First-principles data

Within PBEsol, Sc6Co3IrSn2 (space group I4mm) is found to have an E_f of -0.56 eV atom⁻¹.

Within HSE06+D3(BJ), titanium trisulfide (space group P21/m) is found to have an E_f of -1.28 eV atom⁻¹.

Hg4SnS4Te (space group R3m) was studied in PBEsol, where its E_f equals -0.14 eV atom⁻¹.

RbLiS (space group F-43m) was studied in PET-MAD-S 1.6 (machine-learned potential), where its E_f equals -1.02 eV atom⁻¹.

Within optB86b-vdW, Zn2CdSe2Te (space group Cmc21) is found to have an E_f of -0.54 eV atom⁻¹.

Within HSE06, Sr2In2O5 (space group P4/mmm) is found to have an E_f of -2.04 eV atom⁻¹.

Ti6Ga2N (space group I4/mmm) was studied in BLYP (remark: doubtful: it includes the strain energy of another functional's geometry), where its E_f equals -0.62 eV atom⁻¹.

Within rMS-RPBEl, CaAu4P2 (space group R-3m) (remark: doubtful: it includes the strain energy of another functional's geometry) is found to have an E_f of -0.23 eV atom⁻¹.

Mg2LaYPd2Si4 (space group C222) was studied in HSE06, where its E_f equals -0.84 eV atom⁻¹.

Within AM05, Ba2Ag2SnAs (space group P-6m2) is found to have an E_f of -0.61 eV atom⁻¹.

Within RPA@r2SCAN, Cu2Al (space group I4/mmm) is found to have an E_f of -0.19 eV atom⁻¹. Experimentally, Cu2Al (phase not stated) has a formation enthalpy of -16.5 kcal/mol (298 K).

ordered Y2Se0.5S2.5 (space group P-1) was studied in PBEsol, where its E_f equals -2.09 eV atom⁻¹.

Au2Bi2O2SSe (space group P4mm) was studied in rVV10, where its E_f equals -0.60 eV atom⁻¹.

Within TM, Ga2PbTe4 (space group C2/m) (remark: doubtful: it includes the strain energy of another functional's geometry) is found to have an E_f of -0.21 eV atom⁻¹.

Within PET-OMAD-S (machine-learned potential), beryllium telluride (space group F-43m) is found to have an E_f of -0.35 eV atom⁻¹.

Within r2SCAN+rVV10, Nb2Cr3Mo (space group R-3m) is found to have an E_f of 0.16 eV atom⁻¹.

Sc2S2Te (space group P-3m1) was studied in PET-OMat-S (machine-learned potential), where its E_f equals -1.58 eV atom⁻¹.

Hf4Nb4NiPd3 (space group I4mm) was studied in rMS-RPBEl (remark: doubtful: it includes the strain energy of another functional's geometry), where its E_f equals -0.39 eV atom⁻¹.

Within HSE06, Nb3W (space group Fm-3m) is found to have an E_f of -0.02 eV atom⁻¹.

ordered NaIn0.5Ga0.5Se2 (space group I-4) was studied in r2SCAN, where its E_f equals -1.01 eV atom⁻¹.

InSbO3 (space group Pna21) was studied in SevenNet-l3i5 (machine-learned potential), where its E_f equals -1.37 eV atom⁻¹.

TaNbVSi6 (space group P2) was studied in r2SCAN, where its E_f equals -0.47 eV atom⁻¹.

Within RPA@r2SCAN, A15 V3Sn is found to have an E_f of -0.18 eV atom⁻¹. Experimentally, V3Sn (Pm-3n) has a formation enthalpy of -66.9 kJ/mol, or -0.173 eV/atom (cubic, 298 K).

Within LDA, Tl2NbIO6 (space group R3m) (remark: doubtful: it includes the strain energy of another functional's geometry) is found to have an E_f of -1.47 eV atom⁻¹.